HSE06 gives Pb2Cd2S3Te in Pm (+3% uniaxial strain along [010]) a theoretical lowest direct bandgap of 2.239 eV, an E_strain of 3.227 meV atom⁻¹ and a uniaxial normal stress (compression negative) of 1.017 GPa.
DD-RSH-CAM predicts that LaHfNbO6 in P-31c has a theoretical lowest direct bandgap of 6.747 eV.
SG4 gives CsRb2LiF4 in #44 a theoretical lowest direct bandgap of 5.255 eV.
optB88-vdW predicts that Ca2ZnO3 in #12 has a theoretical lowest direct bandgap of 3.267 eV.
M05-2X gives GaAl2BP4 in #160 (+2.4% isotropic strain within the (0001) plane) a theoretical lowest direct bandgap of 3.768 eV.
HSE06 predicts that AlSb (+1.6% isotropic strain within the (110) plane) has a theoretical lowest direct bandgap of 1.875 eV. When unstrained AlSb (F-43m) is measured, the smallest direct gap is 2.32 eV.
DD-r2SCANH gives PbZn3SeTe3 in #25 (at the lattice parameters of PbCd3SeTe3) a theoretical lowest direct bandgap of 2.273 eV.
PBEsol0 predicts that SiF4 in I-43m (at 6 GPa) has a theoretical lowest direct bandgap of 11.94 eV.
CAM-B3LYP gives In7As5Sb2 in #119 (remark: doubtful: the k-mesh, or the interpolation on it, may be too coarse) a theoretical lowest direct bandgap of 3.353 eV.
HSE06 predicts that K2NbO3F in #107 has a theoretical lowest direct bandgap of 4.002 eV.
HISS gives GeS2 in #122 a theoretical lowest direct bandgap of 4.596 eV.
HSE06 predicts that Ag4SSe in #99 has a theoretical lowest direct bandgap of 2.643 eV and a hole eff. mass (directional harmonic avg.) of 0.461 m_e.